DFT results

With transition-state theory on r2SCAN+rVV10 (no better than guessing on published processes), we obtain for the initial uptake of methoxo(methyl)bis(methylcyclopentadienyl)hafnium after the inhibitor acetic acid (100 Pa; a layer with a one-molecule gap in each cell wherever it stays) on clean Cu(111) surface versus an a-SiO₂ surface with 4.1 OH groups per nm² (precursor at 10 Pa) (remark: this method missed its lab check on sticking probabilities; first steps on ideal surfaces, not a film's selectivity; one patch of a glass that a learned potential made; the reference surface relaxed to a lower form; the slab has a lower form; this approach missed its lab check on selectivity; uptake on Cu(111) is rough) a log10 of the uptake selectivity for Cu(111) over SiO₂ (ratio of rates) at 150 °C of -6.5 and a log10 of the uptake selectivity for Cu(111) over SiO₂ (ratio of rates) at 250 °C of -5.5.